Simulation summary

## BaSrTi2O6 in P4/mmm, P4/mmm order with 33% unlike pairs
SevenNet-0 (machine-learned potential) results
energy relative to the Fm-3m order: -6.610 meV/atom